Calculated properties

DFT (r2SCAN) predicts that Ag3OsCl2F6 (#12) has a number of electrons in occupied 4d states per Ag atom of 9.9, an occupied Ag 4d band center relative to the valence band maximum of -1.79 eV, a number of electrons in occupied 5d states per Os atom of 5.0, an occupied Os 5d band center relative to the valence band maximum of -5.22 eV, a number of electrons in occupied 3p states per Cl atom of 5.5 and an occupied Cl 3p band center relative to the valence band maximum of -2.93 eV.

DFT (r2SCAN) predicts that MnPd6Ga3 (P21/m) has a number of electrons in occupied 4p states per Ga atom of 2.1 and a barycentre of the filled part of the Ga 4p band referenced to the Fermi energy of -4.23 eV.

DFT (r2SCAN) predicts that Mn3Ni12Sb (#123) has a number of electrons in occupied 5p states per Sb atom of 3.6 and a barycentre of the filled part of the Sb 5p band referenced to the Fermi energy of -5.44 eV.

DFT (r2SCAN) predicts that ScRhGa (#189) has a number of electrons in occupied 4p states per Ga atom of 2.2 and a barycentre of the filled part of the Ga 4p band referenced to the Fermi energy of -2.96 eV.

r2SCAN+rVV10 predicts that CdGeBi2 (I-42d) has a number of electrons in occupied 4d states per Cd atom of 10, a barycentre of the filled part of the Cd 4d band referenced to the Fermi energy of -9.10 eV, a number of electrons in occupied 4s states per Ge atom of 1.5, a barycentre of the filled part of the Ge 4s band referenced to the Fermi energy of -8.84 eV, a number of electrons in occupied 4p states per Ge atom of 2.6 and a number of electrons in occupied 6s states per Bi atom of 1.8.

DFT (r2SCAN) predicts that Ti3PdAu (#107) has a number of electrons in occupied 3d states per Ti atom of 2.9, a barycentre of the filled part of the Ti 3d band referenced to the Fermi energy of -1.30 eV, a number of electrons in occupied 4d states per Pd atom of 9.3, a barycentre of the filled part of the Pd 4d band referenced to the Fermi energy of -3.38 eV, a number of electrons in occupied 5d states per Au atom of 9.6 and a barycentre of the filled part of the Au 5d band referenced to the Fermi energy of -5.21 eV.

DFT (r2SCAN) predicts that ErPdAl (Pnma) has a number of electrons in occupied 5d states per Er atom of 2.0, a barycentre of the filled part of the Er 5d band referenced to the Fermi energy of -2.62 eV, a number of electrons in occupied 4d states per Pd atom of 9.2, a barycentre of the filled part of the Pd 4d band referenced to the Fermi energy of -4.00 eV, a number of electrons in occupied 3p states per Al atom of 2.3 and a barycentre of the filled part of the Al 3p band referenced to the Fermi energy of -2.84 eV.

DFT (r2SCAN) predicts that CsV2O4(IO3)3 (#46) has a number of electrons in occupied 5p states per Cs atom of 6.0, an occupied Cs 5p band center relative to the valence band maximum of -5.94 eV, a number of electrons in occupied 3d states per V atom of 2.9, an occupied V 3d band center relative to the valence band maximum of -3.63 eV, a number of electrons in occupied 5p states per I atom of 2.2 and an occupied I 5p band center relative to the valence band maximum of -5.25 eV.

DFT (r2SCAN) gives Mg4Ag2Au3 (#12) a number of electrons in occupied 4d states per Ag atom of 9.9, a barycentre of the filled part of the Ag 4d band referenced to the Fermi energy of -5.34 eV, a number of electrons in occupied 5d states per Au atom of 9.8 and a barycentre of the filled part of the Au 5d band referenced to the Fermi energy of -4.91 eV.

DFT (r2SCAN) predicts that DyNiGe3 (#65) has a number of electrons in occupied 4p states per Ge atom of 2.8 and a barycentre of the filled part of the Ge 4p band referenced to the Fermi energy of -3.78 eV.

DFT (r2SCAN) gives Cs2RbAu3 (P4/mmm) a number of electrons in occupied 5p states per Cs atom of 6.0, an occupied Cs 5p band center relative to the valence band maximum of -8.89 eV, a number of electrons in occupied 4p states per Rb atom of 6.0, an occupied Rb 4p band center relative to the valence band maximum of -11.30 eV, a number of electrons in occupied 5d states per Au atom of 9.9 and an occupied Au 5d band center relative to the valence band maximum of -2.46 eV.

DFT (r2SCAN) gives La2CdIrO6 (#14) a number of electrons in occupied 5d states per La atom of 1.2, an occupied La 5d band center relative to the valence band maximum of -4.15 eV, a number of electrons in occupied 4f states per La atom of 0.2, an occupied La 4f band center relative to the valence band maximum of -3.01 eV, a number of electrons in occupied 4d states per Cd atom of 9.9 and an occupied Cd 4d band center relative to the valence band maximum of -8.14 eV.

DFT (r2SCAN) gives BaLaIn6 (#25) a number of electrons in occupied 5p states per Ba atom of 5.9, a barycentre of the filled part of the Ba 5p band referenced to the Fermi energy of -13.74 eV, a number of electrons in occupied 5d states per La atom of 2.2, a barycentre of the filled part of the La 5d band referenced to the Fermi energy of -1.84 eV, a number of electrons in occupied 4f states per La atom of 0.1 and a barycentre of the filled part of the La 4f band referenced to the Fermi energy of -1.07 eV.

DFT (r2SCAN) gives PdAu14Sn (Amm2) a number of electrons in occupied 5p states per Sn atom of 2.8 and a barycentre of the filled part of the Sn 5p band referenced to the Fermi energy of -4.46 eV.

DFT (r2SCAN) predicts that HfZr2Ir2PdAl3 (#38) has a number of electrons in occupied 5d states per Hf atom of 3.0, a barycentre of the filled part of the Hf 5d band referenced to the Fermi energy of -2.92 eV, a number of electrons in occupied 4d states per Zr atom of 3.0, a barycentre of the filled part of the Zr 4d band referenced to the Fermi energy of -2.74 eV, a number of electrons in occupied 5d states per Ir atom of 8.0 and a barycentre of the filled part of the Ir 5d band referenced to the Fermi energy of -3.29 eV.

DFT (r2SCAN) gives ordered Hf0.75Zr0.25 (#194) a number of electrons in occupied 5d states per Hf atom of 3.0, a barycentre of the filled part of the Hf 5d band referenced to the Fermi energy of -1.73 eV, a number of electrons in occupied 4d states per Zr atom of 3.1 and a barycentre of the filled part of the Zr 4d band referenced to the Fermi energy of -1.72 eV.

DFT (r2SCAN) gives Ac3AgHg2 (#65) a number of electrons in occupied 6d states per Ac atom of 2.5, a barycentre of the filled part of the Ac 6d band referenced to the Fermi energy of -2.16 eV, a number of electrons in occupied 5f states per Ac atom of 0.4, a barycentre of the filled part of the Ac 5f band referenced to the Fermi energy of -2.15 eV, a number of electrons in occupied 4d states per Ag atom of 9.7 and a barycentre of the filled part of the Ag 4d band referenced to the Fermi energy of -5.08 eV.

r2SCAN+U predicts that monoclinic Ba2CoSi2O7 has a number of electrons in occupied 2p states per O atom of 5.3 and an occupied O 2p band center relative to the valence band maximum of -3.21 eV.

DFT (r2SCAN) predicts that Hf4FeSi (P4/mcc) has a number of electrons in occupied 5d states per Hf atom of 3.1, a barycentre of the filled part of the Hf 5d band referenced to the Fermi energy of -1.72 eV, a number of electrons in occupied 3d states per Fe atom of 6.8, a barycentre of the filled part of the Fe 3d band referenced to the Fermi energy of -2.33 eV, a number of electrons in occupied 3p states per Si atom of 3.0 and a barycentre of the filled part of the Si 3p band referenced to the Fermi energy of -3.33 eV.

DFT (r2SCAN) gives ordered SnAs0.8P0.2 (#139) a number of electrons in occupied 5s states per Sn atom of 1.6, a barycentre of the filled part of the Sn 5s band referenced to the Fermi energy of -6.84 eV, a number of electrons in occupied 5p states per Sn atom of 2.1, a number of electrons in occupied 4s states per As atom of 1.7, a barycentre of the filled part of the As 4s band referenced to the Fermi energy of -10.86 eV and a number of electrons in occupied 4p states per As atom of 3.6.

r2SCAN+U predicts that Ag3FePd3O8 (#12) has a number of electrons in occupied 2p states per O atom of 4.9 and a barycentre of the filled part of the O 2p band referenced to the Fermi energy of -4.94 eV.

DFT (r2SCAN) predicts that MnCo4Ga3 (Pmmm) has a number of electrons in occupied 4p states per Ga atom of 2.5 and a barycentre of the filled part of the Ga 4p band referenced to the Fermi energy of -4.31 eV.

DFT (r2SCAN) predicts that LiLaSiO4 (P21/c) has a number of electrons in occupied 2p states per O atom of 5.0 and an occupied O 2p band center relative to the valence band maximum of -1.86 eV.

r2SCAN+U gives BaLuFe4O7 (#4) a number of electrons in occupied 5p states per Ba atom of 5.9, an occupied Ba 5p band center relative to the valence band maximum of -12.61 eV, a number of electrons in occupied 5d states per Lu atom of 1.2, an occupied Lu 5d band center relative to the valence band maximum of -4.39 eV, a number of electrons in occupied 4f states per Lu atom of 14 and an occupied Lu 4f band center relative to the valence band maximum of -3.22 eV.

DFT (r2SCAN) gives LiNbO3-type zinc metatitanate (#161) a number of electrons in occupied 3d states per Zn atom of 9.9, an occupied Zn 3d band center relative to the valence band maximum of -4.32 eV, a number of electrons in occupied 3d states per Ti atom of 2.0, an occupied Ti 3d band center relative to the valence band maximum of -3.28 eV, a number of electrons in occupied 2p states per O atom of 5.0 and an occupied O 2p band center relative to the valence band maximum of -2.58 eV.

r2SCAN+rVV10 predicts that K4AgCl6 (#128) has a number of electrons in occupied 3p states per K atom of 6.0, an occupied K 3p band center relative to the valence band maximum of -11.95 eV, a number of electrons in occupied 4d states per Ag atom of 9.5, an occupied Ag 4d band center relative to the valence band maximum of -3.15 eV, a number of electrons in occupied 3p states per Cl atom of 5.7 and an occupied Cl 3p band center relative to the valence band maximum of -1.74 eV.

DFT (r2SCAN) predicts that Sc4AgAuGa2 (#166) has a number of electrons in occupied 4s states per Ga atom of 1.3, a barycentre of the filled part of the Ga 4s band referenced to the Fermi energy of -6.54 eV, a number of electrons in occupied 4p states per Ga atom of 2.9 and a barycentre of the filled part of the Ga 4p band referenced to the Fermi energy of -2.25 eV.

r2SCAN+rVV10 gives C12H21NO2 (#9) a number of electrons in occupied 2p states per N atom of 3.5 and an occupied N 2p band center relative to the valence band maximum of -2.39 eV.

DFT (r2SCAN) predicts that ordered In0.5Ga0.5F3 (#163) has a number of electrons in occupied 4p states per Ga atom of 0.6, an occupied Ga 4p band center relative to the valence band maximum of -2.70 eV, a number of electrons in occupied 2p states per F atom of 5.6 and an occupied F 2p band center relative to the valence band maximum of -1.23 eV.

DFT (r2SCAN) predicts that BaZnAsO (P-3m1) has a number of electrons in occupied 5p states per Ba atom of 5.8, a barycentre of the filled part of the Ba 5p band referenced to the Fermi energy of -12.71 eV, a number of electrons in occupied 3d states per Zn atom of 10, a barycentre of the filled part of the Zn 3d band referenced to the Fermi energy of -7.27 eV, a number of electrons in occupied 4s states per As atom of 1.8 and a barycentre of the filled part of the As 4s band referenced to the Fermi energy of -11.14 eV.

DFT (r2SCAN) gives VMn4Al3 (P4/mmm) a number of electrons in occupied 3d states per V atom of 3.9, a barycentre of the filled part of the V 3d band referenced to the Fermi energy of -2.09 eV, a number of electrons in occupied 3d states per Mn atom of 5.8, a barycentre of the filled part of the Mn 3d band referenced to the Fermi energy of -2.90 eV, a number of electrons in occupied 3p states per Al atom of 2.6 and a barycentre of the filled part of the Al 3p band referenced to the Fermi energy of -3.85 eV.

DFT (r2SCAN) predicts that Mg4Bi (#87) has a number of electrons in occupied 6s states per Bi atom of 1.9, a barycentre of the filled part of the Bi 6s band referenced to the Fermi energy of -11.50 eV, a number of electrons in occupied 6p states per Bi atom of 4.5 and a barycentre of the filled part of the Bi 6p band referenced to the Fermi energy of -3.39 eV.